At the DFT-r2SCAN level, V2MnCo3Ga2 (space group Pn-3m) shows a D(EF) of 0.27 per eV per atom.
According to DFT-r2SCAN, AgRhLa₂ (space group R3̄m) has a D(EF) of 0.38 per eV per atom.
According to DFT-r2SCAN, B2 TlLa has a D(EF) of 0.72 per eV per atom.
According to DFT-r2SCAN, Au₃Ba₆N₂ (space group I4/mmm) has a D(EF) of 0.58 per eV per atom.
According to r2SCAN+rVV10, Bi₂CuBa (space group P4/nmm) has a D(EF) of 0.51 per eV per atom.
At the DFT-r2SCAN level, CrV₃Ti₂ (space group R3̄m) shows a D(EF) of 1.52 per eV per atom.
At the DFT-r2SCAN level, Ga₂Cu₆Ca (space group P4/mmm) shows a D(EF) of 0.34 per eV per atom.
According to DFT-r2SCAN, GaRh₂YGd (space group Imm2) has a D(EF) of 0.48 per eV per atom.